Formula & Symmetry & Method & Result \\
\hline
Cs2PuI4Br2 & No. 12 & r2SCAN+U & average Bader volume per Cs atom 42.1 Å3; average Bader volume per Pu atom 20.4 Å3; average Bader volume per I atom 53.2 Å3; average Bader volume per Br atom 42.4 Å3 \\
yttrium cobalt silicide Y4Co7Si6 & No. 229 & r2SCAN & average Bader volume per Y atom 13.6 Å3; average Bader volume per Co atom 14.3 Å3; average Bader volume per Si atom 17.0 Å3 \\